DFT results

Task: estimate the r2SCAN result for an In atom (with a share of the trapped electrons; neighbours O at 2.16, 2.22, 2.23 and 2.26 Å; nearest metal Zn at 2.95 Å; 2.74 Å from the defect) at interstitial H (charge -1; as a hydroxyl; nearest metals In at 2.6 Å, In at 2.7 Å, In at 2.9 Å, Ga at 3.1 Å and In at 3.3 Å) in amorphous InGaZnO4 of low density (5.53 g/cm³) (remark: such values missed their lab check, which had only other elements; a learned potential made the glass; metals trap two of the electrons, and in HSE06 such forms are almost never as stable as charge +1).
Answer: quadrupole coupling C_Q of ¹¹⁵In 145 MHz and field-gradient asymmetry η 0.66

Task: estimate the RPBE//r2SCAN+rVV10 result for TiBr4 adsorbed on bare Ru(0001) (1.01 nm² cell) (remark: not checked against measurements; the adsorbed molecule has a nearly broken bond).
Answer: molecular adsorption energy (negative if bound) -1.57 eV

Q: What does transition-state theory on r2SCAN+rVV10 give for the etch step (*O)2SiF2 + HCl(g) → (*O)SiClF2 + *OH (HCl breaking the Si-O back bond; once the site has reacted with 1 HF) on a-SiO2, surface OH number density = 4.1 per nm² (starting geometry around one Si atom: Si-F bonds of 1.57 and 1.58 Å, Si-O bonds of 1.59 and 1.61 Å, in a cell of 1.45 nm²) (remark: this method missed its lab check on barriers; one patch of a glass that a learned potential made; one site of one small amorphous model; the surface is metastable, as it has a lower form)?
A: The log10 of the rate of crossing the barrier in s⁻¹ (from the gas at 1 Torr, per free site, 25 °C) is -13.5, the log10 of the rate of crossing the barrier in s⁻¹ (from the gas at 1 Torr, per free site, 250 °C) is -6.7, the log10 of the rate of crossing the barrier in s⁻¹ (from the gas at 1 Torr, per free site, 600 °C) is -3.0, the log10 of the rate constant of crossing the barrier in s⁻¹ (from the adsorbed state, 25 °C) is -10.3, the log10 of the rate constant of crossing the barrier in s⁻¹ (from the adsorbed state, 250 °C) is -0.9 and the log10 of the rate constant of crossing the barrier in s⁻¹ (from the adsorbed state, 600 °C) is 4.1.

Q: What does HSE06-D3(BJ)//r2SCAN+rVV10 give for the reaction SiMe3(NHSiMe3) → SiMe3* + NHSiMe3* (SiMe3(NHSiMe3) = hexamethyldisilazane) on non-crystalline HfO2 with 6.7 surface OH groups per square nanometer (in-plane cell area 1.19 nm²) (remark: not checked against measurements; a product has no bond to the surface, and might desorb; one patch of a glass that a learned potential made)?
A: The reaction energy (from the separated reactants to the adsorbed products) is -1.15 eV.

Task: estimate the r2SCAN+rVV10 result for the reaction HfCl4 → HfCl3* + Cl* (dissociative adsorption) on bare Si(100), with buckled dimers (p(2×2)) (1.18 nm² cell) (remark: not checked against measurements).
Answer: reaction energy (from the separated reactants to the product) -1.64 eV and reaction energy (from the separated reactants to the product, at the best site found) -1.70 eV